* Sr3CaNi4C4 (#121): PET-OMat-S (machine-learned potential) E_f 0.07 eV/atom
* Ag3PS4 (P-43m): DFT-PBEsol E_f -0.15 eV/atom
* BaAu2SiTe3Se (#8): hybrid DFT (HSE06) E_f -0.61 eV/atom
* Sr2Ir2GaSi (#99): MS2 (remark: doubtful: it includes the strain energy of another functional's geometry) E_f -0.54 eV/atom